formula	space group	case	method	result
La$_{2}$CuAl$_{6}$Si$_{4}$ (lanthanum copper aluminum silicide)	R-3m, no. 166	(10-11) surface plane, 10.8-Å-thick slab	GGA-PBEsol	density of states within about 0.2 eV of the Fermi level 0.351 states/eV per atom
intermetallic SrZnSn$_{2}$	P2$_{1}$/m, no. 11	(010) surface plane, 6.8-Å-thick slab	HISS	density of states within about 0.2 eV of the Fermi level 0.462 states/eV per atom
Ba3Al2GeSi	Imm2	-	HSE06 hybrid DFT	density of states within about 0.2 eV of the Fermi level 0.308 states/eV per atom
intermetallic Fe$_{3}$PtNi$_{2}$	-	(110) surface slab, thickness ≈ 7 Å, indices referred to the ordered cell, Ru substituted for the outermost Fe	HISS	density of states within about 0.2 eV of the Fermi level 0.303 states/eV per atom; spin polarisation near the Fermi level -30.50 %; largest spin moment on one atom 3.341 μB
Pd7In3	C2/m	(010) surface, 8.2 Å film	MGGAC	density of states within about 0.2 eV of the Fermi level 0.399 states/eV per atom
BaPdIn	C2/m	(001) surface, 22.8 Å film	vdW-DF2	density of states within about 0.2 eV of the Fermi level 0.691 states/eV per atom
Mg2LaAu4Zn	R-3m	(10-10) surface, 6.5 Å film	r2SCAN+D3(BJ)	density of states within about 0.2 eV of the Fermi level 0.381 states/eV per atom
Pt2Pd7	P-62m	-	GGA-PBEsol	density of states within about 0.2 eV of the Fermi level 2.015 states/eV per atom; shear modulus (Hill average) 41.25 GPa; Young's modulus (Hill average) 116.4 GPa; elastic constant C11 288.5 GPa; elastic constant C12 219.1 GPa; elastic constant C13 142.6 GPa